Sn-doped GaN (P63mc, 6.25% of N sites substituted, 2.7×10²¹ cm⁻³), periodic array of neutral dopants, at the undoped r2SCAN lattice, no spin-orbit coupling by HSE06 on r2SCAN geometries (remark: not checked against measurements) → calculated mean energy of the second-lowest majority-spin Sn p level in the gap (above the valence band edge) 1.57 eV, calculated bottom of the second-lowest majority-spin Sn p level in the gap (above the valence band edge) 1.34 eV, calculated top of the second-lowest majority-spin Sn p level in the gap (above the valence band edge) 1.67 eV, filling of the second-lowest majority-spin Sn p level in the gap 100 %, share on Sn of the second-lowest majority-spin Sn p level in the gap 36 %